Simulation summary

DFT-r2SCAN gives an H atom (of a hydroxyl; nearest O at 0.986 and 1.82 Å; its O has Ga at 1.87 Å (which has 4 O), Zn at 2.10 Å (4 O), Zn at 2.25 Å (4 O)) at interstitial H (charge -1; as a hydroxyl; nearest metals Ga at 2.4 Å, Ga at 2.6 Å, Ga at 2.6 Å, Zn at 2.7 Å and Zn at 2.8 Å) in a-InGaZnO (In:Ga:Zn = 1:1:4) (remark: such values missed their lab check, which had only other elements; a learned potential made the glass; it may ionize in a larger cell; metals trap two of the electrons, and in HSE06 such forms are almost never as stable as charge +1; includes a lasting rearrangement of the glass) a ²H quadrupole coupling constant C_Q of 0.226 MHz and a quadrupole asymmetry parameter η of 0.08.
DFT-r2SCAN gives an H atom (neighbours Ga at 1.65 Å (which has 3 O), Ga at 1.69 Å (3 O); nearest O at 2.50 and 2.61 Å) at an O vacancy holding two H (charge +2; as one H on metal and a hydroxyl; the missing O was bonded to 2 Ga; nearest metals Ga at 1.8 Å, Ga at 2.0 Å, Ga at 2.7 Å, In at 3.3 Å and In at 3.5 Å) in amorphous In-Ga-O with In:Ga = 1:2 (remark: such values missed their lab check, which had only other elements; a learned potential made the glass) a ²H quadrupole coupling constant C_Q of 0.092 MHz and a quadrupole asymmetry parameter η of 0.24.